Simulation summary

hexagonal SeTeW [P-6m2, no. 187], +2% (0001) biaxial strain by vdW-DF-cx (remark: doubtful) → mh* (harmonic average over directions) 0.760 m0
cubic sodium wolframate (Na2WO4) [Fd-3m, no. 227], +0.8% (001) biaxial strain by DFT (PBE) → mh* (harmonic average over directions) 4.469 m0, strain energy Es 0.522 meV per atom, mean biaxial stress (tension positive) 0.775 GPa